At the DD-PBE0 level, the F_O defect in amorphous InGaZnO4 (E_F = E_C, relative to ½F2 and ½O2, O site with neighbors Ga (1.86 Å), Ga (1.90 Å), Zn (2.06 Å) and In (2.29 Å) in the pristine host) (remark: a learned potential made the glass; not checked against measurements; one site in one model) shows a formation energy in charge state +1 of 0.00 eV.
At the ωB97M-V//r²SCAN+rVV10 level, the reaction HfH* + 3 F* → Hf vacancy + HfHF3(g) at a top Hf atom (originally bonded to already come out onto the surface, 6.3 Å from its site, and has 6 F) on F-covered monoclinic HfO2(-111), 18.3 F atoms/nm² (restructured surface, 1.31 nm² supercell) (remark: not checked against measurements; the surface has many rebuilt forms, and lower ones may exist; the surface is metastable, as it has a lower form) shows a desorption energy of the etching product of 2.65 eV.